Calculated properties

| Crystal | Case | Method | Remark | Al 2p3/2 core-level shift with respect to the substrate line [eV] | Al 2p3/2 core-level shift excluding final-state screening, relative to the same line of the substrate [eV] | Final-state (screening) contribution to the Al 2p3/2 binding energy shift from the substrate line [eV] |
|---|---|---|---|---|---|---|
| bare a-Al2O3 surface | surface Al atom (bonded to 5 O; 2.4 Å below the adsorbate-free surface's top heavy atom) beside intact adsorbed PH3, adsorption density 0.90 nm⁻² | r2SCAN ΔSCF on r2SCAN+rVV10 geometries | its lab check passed, but had no case like this; one small patch, and a learned potential made the glass | 0.26 | 0.13 | 0.13 |